Simulation summary

silver monochloride (AgCl) (R3m, rhombohedral) | DFT (r2SCAN) | density 4.87 g/cm³ | energy above competing phases 43 meV/atom | cohesive energy 2.68 eV/atom [experiment: AgCl (Fm-3m): cohesive energy = 533.3 kJ/mol (298 K); AgCl (cerargyrite, Fm-3m): density = 5.56 g/cm³ (given as specific gravity)]
nickel palladium germanide NiPdGe (P6̄2m, hexagonal) | DFT (r2SCAN) | density 9.84 g/cm³ | energy above competing phases 42 meV/atom | cohesive energy 4.61 eV/atom | states at Fermi level 0.26 per eV per atom [experiment: NiPdGe (PbFCl type, P4/nmm): density = 9.74 g/cm³ (X-ray density, X-ray diffraction)]
cesium protactinium fluoride CsPaF₆ (P3̄1c, trigonal) | r2SCAN+rVV10 | density 4.60 g/cm³ | energy above competing phases 88 meV/atom | cohesive energy 5.45 eV/atom
barium hexafluoronickelate(IV) (BaNiF₆) (R3̄m, rhombohedral) | r2SCAN+rVV10 | density 4.88 g/cm³ | energy above competing phases -141 meV/atom | cohesive energy 4.38 eV/atom
CuAgZn₂ intermetallic (Fm3̄m, cubic) | DFT (r2SCAN) | density 8.94 g/cm³ | energy above competing phases 68 meV/atom | cohesive energy 2.45 eV/atom | states at Fermi level 0.23 per eV per atom
BeClH (P2₁/c, monoclinic) | r2SCAN+rVV10 | density 1.73 g/cm³ | energy above competing phases 22 meV/atom | cohesive energy 3.39 eV/atom
rubidium chromium chloride RbCrCl₃ (C2/c, monoclinic) | r2SCAN+U+rVV10 | density 3.12 g/cm³ | energy above competing phases -10 meV/atom
caesium dihydrogen phosphate (CsH₂PO₄) (Fdd2, orthorhombic) | DFT (r2SCAN) | density 3.21 g/cm³ | energy above competing phases -15 meV/atom | cohesive energy 4.47 eV/atom [experiment: CsH2PO4 (monoclinic, P21/m): density = 3.2 g/cm³]
cobalt aluminum silicide Co₂Al₄Si (C2/m, monoclinic) | DFT (r2SCAN) | density 4.43 g/cm³ | energy above competing phases 61 meV/atom | cohesive energy 4.41 eV/atom | states at Fermi level 0.36 per eV per atom
Ba₃C₆Li₂S₄ (R3̄m, rhombohedral) | r2SCAN+rVV10 | density 3.48 g/cm³ | energy above competing phases 89 meV/atom | cohesive energy 5.76 eV/atom
bismuth magnesium aluminum selenide BiMg₂AlSe₅ (P3m1, trigonal) | DFT (r2SCAN) | density 5.04 g/cm³ | energy above competing phases 28 meV/atom | cohesive energy 3.47 eV/atom
lithium beryllium arsenide LiBeAs (R3m, rhombohedral) | DFT (r2SCAN) | density 3.65 g/cm³ | energy above competing phases 51 meV/atom | cohesive energy 3.28 eV/atom [experiment: LiBeAs (ZrSiS type, P4/nmm): density = 3.41 g/cm³ (single crystal)]